Calculated properties

Q: What does r2SCAN molecular dynamics give for the recoil ejection of H from the surface of Si(110), with one H on each top Si atom, then modified (added HF: 3.2 per nm²) (kick along the outward normal to the H atom, which has 1 H-Si bond to the surface and lies 0.03 Å below the highest atom, 1.25 nm² cell at 0 K, one trajectory after a recoil of 4.369 eV)?
A: The kinetic energy of the hydrogen atom's motion normal to the surface at 1.92 fs into the trajectory is 3.53 eV, the kinetic energy of the hydrogen atom's motion normal to the surface at 4.2 fs into the trajectory is 2.06 eV, the kinetic energy of the hydrogen atom's motion normal to the surface at 7.23 fs into the trajectory is 0.95 eV, the kinetic energy of the hydrogen atom's motion normal to the surface at 11.25 fs into the trajectory is 0.48 eV and the kinetic energy of the hydrogen atom's motion normal to the surface at 18.03 fs into the trajectory is 0.24 eV.